We ran DFT (r2SCAN) on Sr$_2$AgHg [Amm2, orthorhombic] and found that its unscreened Drude plasma energy is 3.80 eV, its smallest principal Drude plasma energy ħω_p is 3.35 eV, its lowest plasmon energy ħω_pl is 4.01 eV, its extent of the optically clear region above the plasmon energy is 0.00 eV, its localized surface plasmon resonance quality factor −ε$_1$/ε$_2$ at 633 nm is 1.3 and its solar absorptivity of the opaque material is 31 %.
When Mg$_2$Zr$_2$CuAgAu$_2$ [P$\bar{4}$m2, tetragonal] is calculated with DFT (r2SCAN), the unscreened Drude plasma energy is 3.98 eV, the smallest principal Drude plasma energy ħω_p is 3.90 eV, the lowest plasmon energy ħω_pl is 12.77 eV, the localized surface plasmon resonance quality factor −ε$_1$/ε$_2$ at 633 nm is 0.01, the solar absorptivity of the opaque material is 44 % and the daylight transmittance of a 10 nm film is 33 %.
We ran DFT (r2SCAN) on TmNiGe2 [Cmcm] and found that its unscreened Drude plasma energy is 4.71 eV, its smallest principal Drude plasma energy ħω_p is 3.59 eV, its lowest plasmon energy ħω_pl is 17.02 eV, its solar absorptivity of the opaque material is 44 %, its daylight transmittance of a 10 nm film is 27 % and its width of the photon-energy range with hyperbolic dispersion is 0.00 eV.
We ran DFT (r2SCAN) on Sc$_4$AuZn$_3$ [P4/mmm, tetragonal] and found that its unscreened Drude plasma energy is 4.09 eV, its smallest principal Drude plasma energy ħω_p is 3.53 eV, its lowest plasmon energy ħω_pl is 12.97 eV, its localized surface plasmon resonance quality factor −ε$_1$/ε$_2$ at 633 nm is 0.04, its solar absorptivity of the opaque material is 47 % and its daylight transmittance of a 10 nm film is 34 %.
We ran DFT (r2SCAN) on Sr$_3$Mg$_2$Al$_4$ [C2/m, monoclinic] and found that its unscreened Drude plasma energy is 2.97 eV, its smallest principal Drude plasma energy ħω_p is 2.26 eV, its lowest plasmon energy ħω_pl is 11.05 eV, its localized surface plasmon resonance quality factor −ε$_1$/ε$_2$ at 633 nm is 0.14, its solar absorptivity of the opaque material is 43 % and its daylight transmittance of a 10 nm film is 28 %.
When Sc$_6$Mg$_5$Ag [Cmmm, orthorhombic] is calculated with DFT (r2SCAN), the unscreened Drude plasma energy is 3.14 eV, the smallest principal Drude plasma energy ħω_p is 2.77 eV, the lowest plasmon energy ħω_pl is 11.69 eV, the localized surface plasmon resonance quality factor −ε$_1$/ε$_2$ at 633 nm is 0.24, the solar absorptivity of the opaque material is 42 % and the daylight transmittance of a 10 nm film is 30 %.
We ran DFT (r2SCAN) on Li$_2$Mg$_2$RuPdSn$_2$ [P$\bar{4}$m2, tetragonal] and found that its unscreened Drude plasma energy is 5.07 eV, its smallest principal Drude plasma energy ħω_p is 4.41 eV, its lowest plasmon energy ħω_pl is 15.46 eV, its localized surface plasmon resonance quality factor −ε$_1$/ε$_2$ at 633 nm is 0.57, its solar absorptivity of the opaque material is 37 % and its daylight transmittance of a 10 nm film is 50 %.
When SrAg$_2$As$_2$ [I4/mmm, tetragonal] is calculated with DFT (r2SCAN), the unscreened Drude plasma energy is 3.13 eV, the smallest principal Drude plasma energy ħω_p is 3.04 eV, the lowest plasmon energy ħω_pl is 13.35 eV, the localized surface plasmon resonance quality factor −ε$_1$/ε$_2$ at 633 nm is 0.03, the solar absorptivity of the opaque material is 57 % and the daylight transmittance of a 10 nm film is 44 %.
We ran DFT (r2SCAN) on Sc4AuSnO [Cmcm] and found that its unscreened Drude plasma energy is 1.90 eV, its smallest principal Drude plasma energy ħω_p is 1.18 eV, its lowest plasmon energy ħω_pl is 13.38 eV, its solar absorptivity of the opaque material is 49 %, its daylight transmittance of a 10 nm film is 30 % and its width of the photon-energy range with hyperbolic dispersion is 0.00 eV.
We ran DFT (r2SCAN) on HfIr$_2$Zn [Fm$\bar{3}$m, cubic] and found that its unscreened Drude plasma energy is 2.41 eV, its lowest plasmon energy ħω_pl is 15.28 eV, its localized surface plasmon resonance quality factor −ε$_1$/ε$_2$ at 633 nm is 0.29, its solar absorptivity of the opaque material is 43 %, its daylight transmittance of a 10 nm film is 29 % and its mean ε2 over 800–2500 nm (interband only, no Drude term) is 42.
When MgAu$_{14}$Ga [P4/mmm, tetragonal] is calculated with DFT (r2SCAN), the unscreened Drude plasma energy is 6.90 eV, the smallest principal Drude plasma energy ħω_p is 6.82 eV, the localized surface plasmon resonance quality factor −ε$_1$/ε$_2$ at 633 nm is 2.0, the solar absorptivity of the opaque material is 23 %, the daylight transmittance of a 10 nm film is 48 % and the width of the photon-energy range with hyperbolic dispersion is 0.00 eV.
We ran DFT (r2SCAN) on YbPb3 [Pm-3m] and found that its unscreened Drude plasma energy is 4.48 eV, its lowest plasmon energy ħω_pl is 12.58 eV, its localized surface plasmon resonance quality factor −ε$_1$/ε$_2$ at 633 nm is 1.6, its solar absorptivity of the opaque material is 20 %, its daylight transmittance of a 10 nm film is 20 % and its mean ε2 over 800–2500 nm (interband only, no Drude term) is 90.
When Ag$_8$In$_2$Ga [C2/m, monoclinic] is calculated with DFT (r2SCAN), the unscreened Drude plasma energy is 7.22 eV, the smallest principal Drude plasma energy ħω_p is 7.01 eV, the lowest plasmon energy ħω_pl is 8.74 eV, the localized surface plasmon resonance quality factor −ε$_1$/ε$_2$ at 633 nm is 1.3, the solar absorptivity of the opaque material is 19 % and the daylight transmittance of a 10 nm film is 28 %.
When WMo$_2$ [P$\bar{1}$, triclinic] is calculated with DFT (r2SCAN), the unscreened Drude plasma energy is 7.85 eV, the smallest principal Drude plasma energy ħω_p is 7.52 eV, the lowest plasmon energy ħω_pl is 10.90 eV, the solar absorptivity of the opaque material is 35 %, the daylight transmittance of a 10 nm film is 15 % and the width of the photon-energy range with hyperbolic dispersion is 0.00 eV.
We ran DFT (r2SCAN) on Hf$_2$GeAs [P4/mmm, tetragonal] and found that its unscreened Drude plasma energy is 5.19 eV, its smallest principal Drude plasma energy ħω_p is 5.09 eV, its lowest plasmon energy ħω_pl is 19.14 eV, its solar absorptivity of the opaque material is 50 %, its daylight transmittance of a 10 nm film is 28 % and its width of the photon-energy range with hyperbolic dispersion is 0.00 eV.
When La3Zn4Ga4 [Immm] is calculated with DFT (r2SCAN), the unscreened Drude plasma energy is 3.21 eV, the smallest principal Drude plasma energy ħω_p is 2.39 eV, the lowest plasmon energy ħω_pl is 12.93 eV, the solar absorptivity of the opaque material is 45 %, the daylight transmittance of a 10 nm film is 25 % and the width of the photon-energy range with hyperbolic dispersion is 0.00 eV.
We ran DFT (r2SCAN) on Ca$_3$AuZn [C2/m, monoclinic] and found that its unscreened Drude plasma energy is 3.38 eV, its smallest principal Drude plasma energy ħω_p is 3.18 eV, its lowest plasmon energy ħω_pl is 4.07 eV, its extent of the optically clear region above the plasmon energy is 0.00 eV, its localized surface plasmon resonance quality factor −ε$_1$/ε$_2$ at 633 nm is 1.4 and its solar absorptivity of the opaque material is 29 %.
We ran DFT (r2SCAN) on Au$_8$Al$_2$Ge [C2/m, monoclinic] and found that its unscreened Drude plasma energy is 5.36 eV, its smallest principal Drude plasma energy ħω_p is 5.01 eV, its localized surface plasmon resonance quality factor −ε$_1$/ε$_2$ at 633 nm is 0.98, its solar absorptivity of the opaque material is 25 %, its daylight transmittance of a 10 nm film is 21 % and its width of the photon-energy range with hyperbolic dispersion is 0.00 eV.
When Ru2Zn2Ge [P4/mbm] is calculated with DFT (r2SCAN), the unscreened Drude plasma energy is 2.81 eV, the smallest principal Drude plasma energy ħω_p is 2.01 eV, the lowest plasmon energy ħω_pl is 15.11 eV, the solar absorptivity of the opaque material is 48 %, the daylight transmittance of a 10 nm film is 28 % and the width of the photon-energy range with hyperbolic dispersion is 0.37 eV.
We ran DFT (r2SCAN) on BaPdAl [P2$_1$3, cubic] and found that its unscreened Drude plasma energy is 2.99 eV, its localized surface plasmon resonance quality factor −ε$_1$/ε$_2$ at 633 nm is 0.07, its solar absorptivity of the opaque material is 48 %, its daylight transmittance of a 10 nm film is 30 % and its mean ε2 over 800–2500 nm (interband only, no Drude term) is 18.
When Mg$_7$Ag$_2$Au$_2$ [Imm2, orthorhombic] is calculated with DFT (r2SCAN), the unscreened Drude plasma energy is 5.86 eV, the smallest principal Drude plasma energy ħω_p is 5.25 eV, the lowest plasmon energy ħω_pl is 9.27 eV, the localized surface plasmon resonance quality factor −ε$_1$/ε$_2$ at 633 nm is 0.89, the solar absorptivity of the opaque material is 22 % and the daylight transmittance of a 10 nm film is 24 %.
We ran DFT (r2SCAN) on TiAl3-type VPd$_3$ and found that its unscreened Drude plasma energy is 4.31 eV, its smallest principal Drude plasma energy ħω_p is 3.14 eV, its lowest plasmon energy ħω_pl is 9.12 eV, its localized surface plasmon resonance quality factor −ε$_1$/ε$_2$ at 633 nm is 0.19, its solar absorptivity of the opaque material is 33 % and its daylight transmittance of a 10 nm film is 16 %.
We ran DFT (r2SCAN) on FeNi$_9$Ge$_2$ [P4/mmm, tetragonal] and found that its unscreened Drude plasma energy is 2.56 eV, its smallest principal Drude plasma energy ħω_p is 2.19 eV, its lowest plasmon energy ħω_pl is 17.48 eV, its localized surface plasmon resonance quality factor −ε$_1$/ε$_2$ at 633 nm is 0.51, its solar absorptivity of the opaque material is 32 % and its daylight transmittance of a 10 nm film is 18 %.
When Y$_2$Pt$_4$CuP$_3$ [P$\bar{4}$m2, tetragonal] is calculated with DFT (r2SCAN), the unscreened Drude plasma energy is 3.86 eV, the smallest principal Drude plasma energy ħω_p is 2.61 eV, the lowest plasmon energy ħω_pl is 18.35 eV, the solar absorptivity of the opaque material is 49 %, the daylight transmittance of a 10 nm film is 32 % and the width of the photon-energy range with hyperbolic dispersion is 0.00 eV.